Simulation summary

Y<sub>2</sub>MgRh<sub>5</sub>Ge<sub>2</sub> (P4/mbm) by DFT-r2SCAN -> states at the Fermi level 0.27 per eV per atom
MoRh5 (Cmmm) by DFT-r2SCAN -> states at the Fermi level 0.76 per eV per atom
Sc<sub>2</sub>Ni<sub>3</sub>IrSi<sub>4</sub> (P-4m2) by DFT-r2SCAN -> states at the Fermi level 0.37 per eV per atom
Y<sub>6</sub>NiCu<sub>2</sub> (Immm) by DFT-r2SCAN -> states at the Fermi level 0.87 per eV per atom
ZrCuAgZn (F-43m) by DFT-r2SCAN -> states at the Fermi level 0.37 per eV per atom
TiFeNiIr (Pmmm) by DFT-r2SCAN -> states at the Fermi level 0.54 per eV per atom
La<sub>8</sub>PdAs<sub>3</sub>Te<sub>4</sub> (R-3m) by r2SCAN+rVV10 -> states at the Fermi level 0.48 per eV per atom
ZrRhPdZn (I-4m2) by DFT-r2SCAN -> states at the Fermi level 0.32 per eV per atom
CoIr<sub>5</sub>Ga<sub>6</sub> (Cmmm) by DFT-r2SCAN -> states at the Fermi level 0.24 per eV per atom
MgAg<sub>8</sub>In<sub>2</sub> (C2/m) by DFT-r2SCAN -> states at the Fermi level 0.26 per eV per atom
La<sub>5</sub>Sn (Cmmm) by DFT-r2SCAN -> states at the Fermi level 1.22 per eV per atom
Mg<sub>6</sub>ZnIn (P4/mmm) by DFT-r2SCAN -> states at the Fermi level 0.38 per eV per atom